{"formula": "Al1 Rb1 S2", "sg": "Ama2", "xc": "r2SCAN meta-GGA", "ΔHf [eV/atom]": -1.51}
{"formula": "Fe1 Ni4", "sg": "I4/m", "xc": "MACE-MPA-0 (machine-learned potential)", "ΔHf [eV/atom]": -0.06}
{"formula": "Hf1 S2 Se6 Ti1 Zr2", "sg": "Pm", "case": "periodic 1/1 multilayer", "xc": "SevenNet-0+D3(BJ) (machine-learned potential)", "ΔHf [eV/atom]": -1.36}
{"formula": "Al1 Cu2 Ga1 N2 Sr2", "sg": "P4mm", "case": "periodic 1/1 multilayer", "xc": "PET-MAD-S 1.6 (machine-learned potential)", "ΔHf [eV/atom]": -0.57}